With RPA@PBEsol, we obtain for Co2 Ir3 Mo1 (C2/m, #12) (remark: doubtful: it includes the strain energy of another functional's geometry) a formation energy per atom of 0.01 eV/atom.

Calculations on Fe2 Ga2 S5 (P6_3/mmc, #194) with PET-OMat-S (machine-learned potential) (remark: doubtful: it includes the strain energy of another functional's geometry) yield a formation energy per atom of -0.45 eV/atom.